Formula; Symmetry; System; Method; Result
LaRh2B2C; I4/mmm; on the lattice of LaNi2B2C; BLYP; N(E) within ~0.2 eV of E_F 0.341 states/eV per atom
C; Fd-3m; -0.8% uniaxial strain along [001]; GFN1-xTB (tight binding); lowest zone-center optical phonon frequency (negative if imaginary) 1325 cm-1